formula & space group & system & theory & q_Bader(In) for one atom 4.2 Å from the defect center [e] \\
\hline
bixbyite In2O3 & Ia-3 & S on O's site, charge +2 & r²SCAN & 1.91 \\